According to SCAN, ZrMnGe (space group I4/mmm) (+2.25% uniaxial strain along [001]) has a density of states within about 0.2 eV of the Fermi level of 0.720 states/eV per atom, a spin polarisation near the Fermi level of -30.89 % and a largest spin moment on one atom of 2.728 μB.